Computed values

LDA predicts that BaCuCoAs2 [F222] has an energy of formation of -0.55 eV/atom.

LDA predicts that TaP [P-6m2] has an energy of formation of -1.04 eV/atom.

When GaTe (C2/m) is measured, the formation enthalpy is -78 kJ/mol (298 K, calorimetry). r2SCAN predicts that GaTe [P63/mmc] (remark: doubtful: it includes the strain energy of another functional's geometry) has an energy of formation of -0.19 eV/atom.

LAK gives HfMoN2 [P-6m2] (remark: doubtful: it includes the strain energy of another functional's geometry) an energy of formation of -1.00 eV/atom.

PBEsol gives Sc2InGaO6 [P1] (P1 ordering, 57% unlike pairs) (remark: doubtful: it includes the strain energy of another functional's geometry) an energy of formation of -2.63 eV/atom.

PBE gives GaAl6BSb8 [P-42m] an energy of formation of -0.05 eV/atom.

PBEsol+SOC predicts that AuPdZn2 [Fm-3m] (remark: doubtful: it includes the strain energy of another functional's geometry) has an energy of formation of -0.37 eV/atom.

SevenNet-l3i5 (machine-learned potential) gives RuCoNiAl6 [P3m1] an energy of formation of -0.39 eV/atom.